First-principles data

tetragonal Pd3NbTa [P4mm] by DFT (r2SCAN) → density of states within about 0.2 eV of the Fermi level 0.608 states/eV per atom